* ZnBa<sub>2</sub>P<sub>2</sub> in Cmc2<sub>1</sub>, no. 36: r²SCAN+rVV10 compression modulus 40 GPa
* RhNi<sub>8</sub>Te<sub>8</sub> in Fm-3m, no. 225: r²SCAN compression modulus 90 GPa
* TiCr<sub>2</sub>La<sub>2</sub>BaO<sub>9</sub> in Cmmm, no. 65: r²SCAN+U compression modulus 191 GPa
* Sn<sub>3</sub>Ir<sub>4</sub>Sr<sub>2</sub>Sb in P-4m2, no. 115: r²SCAN compression modulus 117 GPa